First-principles data

[r2SCAN meta-GGA] BaGe2O5 (Cmce): incompressibility = 113 GPa
[r2SCAN meta-GGA] Fe4AuAl5 (P4/mmm) (remark: metallic, and in good metals electrons carry most of the heat): K/G = 1.54, vl = 5.70 km s⁻¹, transverse wave speed cT = 3.36 km s⁻¹, Debye-averaged speed of sound = 3.72 km s⁻¹, Debye temperature (ΘD) = 472 K, minimum phonon thermal conductivity = 1.3 W/m·K
[r2SCAN meta-GGA] intermetallic Hf5Ga3 (P63/mcm): CIELAB lightness L* = 80, a* value = -7, b* value = 6, metric chroma C*ab = 10
[r²SCAN shifted to the HSE06 gap] Li2CaPuF8 (I-4): refractive index at 589 nm (E ⊥ c) = 1.53, index of refraction for c-polarized light (589 nm) = 1.55